Computed values

CsOsF6 (R-3m) | DFT (r2SCAN) (remark: doubtful: two programs disagree under PBEsol) | average Os-site bond length (6 nearest neighbors): 1.900 Å
tantalum osmium silver oxide (TaOsAgO6) (P312) | DFT (r2SCAN) (remark: doubtful) | average Os-site bond length (6 nearest neighbors): 1.949 Å
osmium indium oxide (OsInO4) (P21/c) | DFT (r2SCAN) | average Os-site bond length (6 nearest neighbors): 1.968 Å